Computed values

Nb5Ru6Zn (Cmmm) by r²SCAN → ΔHf -0.31 eV/atom
In₃Ir₂MgCa₂ (Cm, no. 8) by r²SCAN → ΔHf -0.52 eV/atom
Ti₂CaO₅ (C2, no. 5) by r²SCAN → ΔHf -3.36 eV/atom
PaMgSr₂S₅ (Cmc2₁, no. 36) by r²SCAN → ΔHf -2.08 eV/atom